Calculated properties

Cs2FeCdC6N6 in Fm-3m, at 2 GPa; mBEEF; average volume per atom 18.9 Å3/atom
Ti$_2$NSb in R3m, rhombohedral; vdW-DF3-opt1; average volume per atom 14.3 Å3/atom
RbRhS$_2$ in R3m, rhombohedral; PBEsol (remark: doubtful); static ε$_r$ 12.0
Mg$_3$ZnHg$_2$O$_6$ in Pm, monoclinic; PBEsol (remark: doubtful); harmonic mean of the directional hole effective masses 1.918 mₑ
VMnIn in I4mm, tetragonal; RPA@r²SCAN; formation energy 0.02 eV atom⁻¹
Y$_2$Co$_3$Ge in R-3m, rhombohedral; r2SCAN; ρ$_{calc}$ 7.642 g cm⁻³; mean nearest-neighbour (NN) spacing 2.597 Å; a 5.246 Å; mean nearest-neighbour (NN) distance of cobalt for a coordination number of 12 2.764 Å
NbNi$_4$ in I4/m, tetragonal; HSE06; formation energy -0.10 eV atom⁻¹
GaAl$_2$P$_2$Sb in Imm2, orthorhombic; r2SCAN; bulk modulus 76 GPa
Mg$_3$Mn$_2$FePt$_6$ in Cmmm, orthorhombic; PBEsol (remark: not the ground state; doubtful: it relaxed to a cell whose proportions differ from the given one's by over 8%); average DOS within approximately ±0.4 eV of the Fermi level 0.563 states/eV per atom; spin polarization near the Fermi level -28.80 %; Hill shear modulus 71.33 GPa; polycrystalline Young's modulus (Hill) 185.9 GPa; maximum zone-centre phonon frequency ω$_{max}$ of the modelled cell 316.9 cm-1; largest atomic spin magnetic moment 3.709 μB
As$_2$S$_2$Se in R-3m, rhombohedral; PET-MAD-S 1.6+D3(BJ) (machine-learned potential); Hill shear modulus 21.11 GPa; polycrystalline Young's modulus (Hill) 53.70 GPa; second-order elastic constant C$_{11}$ 94.70 GPa; second-order elastic constant C$_{12}$ 42.43 GPa; second-order elastic constant C$_{13}$ 20.51 GPa; second-order elastic constant C$_{33}$ 39.92 GPa
ZrIn$_3$ in Fmmm, orthorhombic; SG4; average volume per atom 21.8 Å3/atom
YTi$_2$TaO$_8$ in I-4m2, tetragonal; PBEsol; m$_e$* 1.04 mₑ
W2InGaO8 in Imm2; MACE-MPA-0 (machine-learned potential); average volume per atom 12.0 Å3/atom
Ca$_2$PtInN in P4/mmm, tetragonal; mBEEF; computed band-gap energy 0.00 eV
Al4Se3S3 in Cm, +1% uniaxial strain along [001]; r²SCAN+D3(BJ); ΔE vs. the undeformed cell 0.719 meV/atom; uniaxial stress (tension positive) 1.091 GPa
CaHfGa in P4/nmm; PBEsol; (ρλ)_ab 13.98 10⁻¹⁶ Ω m²; out-of-plane (c-axis) ρλ product 80.12 10⁻¹⁶ Ω m²; Voigt-Reuss-Hill Poisson ratio ν$_{VRH}$ 0.288; isotropic aggregate V$_P$ 3.708 km s⁻¹; polycrystalline transverse sound velocity 2.024 km s⁻¹; θ$_D$^el 232.0 K
K$_2$ThSnSe$_2$S$_2$ in P2/m, monoclinic; r2SCAN; maximum zone-centre phonon frequency ω$_{max}$ of the modelled cell 266.5 cm-1; alloy formation enthalpy from the P2/m parent compounds K$_2$ThSnSe$_4$ and K$_2$ThSnS$_4$ 20.97 meV/atom
B2 RhAl in Pm-3m; PBEsol; average DOS within approximately ±0.2 eV of the Fermi level 0.282 states/eV per atom; average v$_F$ 5.014 10⁵ m/s
TiFeNiSi$_2$ in I-4m2, tetragonal; PBEsol; average DOS within approximately ±0.2 eV of the Fermi level 0.661 states/eV per atom; Hill shear modulus 87.68 GPa; polycrystalline Young's modulus (Hill) 227.9 GPa; second-order elastic constant C$_{11}$ 272.4 GPa; second-order elastic constant C$_{12}$ 144.6 GPa; second-order elastic constant C$_{13}$ 133.7 GPa
BaPtZn$_2$Si in I4mm, tetragonal; r2SCAN; resistivity ρ at 300 K 24.8 μΩ·cm
Ru$_2$GaAl in P4/mmm, tetragonal, in the Co$_2$GaAl lattice; r2SCAN; computed band-gap energy 0.00 eV
AgCu8 in I4/mmm, +2.4% biaxial strain in the (001) plane; r2SCAN (remark: doubtful); ΔE vs. the undeformed cell 4.164 meV/atom
Pb$_3$SnO$_6$ in R-3, rhombohedral; LDA; mean clamped-ion dielectric constant 7.262; isotropically averaged refractive index n(λ → ∞) 2.695; softest optical mode frequency at q = 0 (negative if unstable) 72.86 cm-1
C40 VSi2 in P6422; r2SCAN; average DOS within approximately ±0.2 eV of the Fermi level 0.541 states/eV per atom
CaY2SnO in P4/mmm; rSCAN; average volume per atom 21.7 Å3/atom
BaMg2Pt in R3m; PBEsol (remark: without LO-TO splitting); highest-frequency Γ mode without LO–TO splitting 308 cm-1
MgY$_2$Te$_4$ in R-3m, rhombohedral; LDA; Hill shear modulus 21.93 GPa; polycrystalline Young's modulus (Hill) 54.95 GPa; second-order elastic constant C$_{11}$ 77.70 GPa; second-order elastic constant C$_{12}$ 21.60 GPa; second-order elastic constant C$_{13}$ 19.56 GPa
MoCl$_6$ in R-3, rhombohedral, at 8 gigapascals; LDA; average volume per atom 18.3 Å3/atom
platinous sulfide in P4$_2$/mmc, tetragonal, ε_[100] = -1%, uniaxial; rev-vdW-DF2 (remark: without LO-TO splitting); highest-frequency Γ mode without LO–TO splitting 463 cm-1
HfFeNiSi$_2$ in I-4m2, tetragonal, ε_[001] = -0.8%, uniaxial; MS-B86bl; average DOS within approximately ±0.2 eV of the Fermi level 0.465 states/eV per atom; ΔE vs. the undeformed cell 0.838 meV/atom; uniaxial stress (tension positive) -2.284 GPa
TiNbV$_4$ in F-43m, cubic; PBEsol; average DOS within approximately ±0.2 eV of the Fermi level 1.821 states/eV per atom; Hill shear modulus 20.34 GPa; polycrystalline Young's modulus (Hill) 58.80 GPa; second-order elastic constant C$_{11}$ 206.9 GPa; second-order elastic constant C$_{12}$ 165.3 GPa; second-order elastic constant C$_{44}$ 20.06 GPa
YAlSbAsO$_8$ in I-4m2, tetragonal, in the YScSbAsO$_8$ lattice; r2SCAN; computed minimum direct band gap 2.132 eV